Simulation summary

When PbZrO2Se [P4mm] is calculated with LDA, the calculated smallest direct gap is 2.234 eV.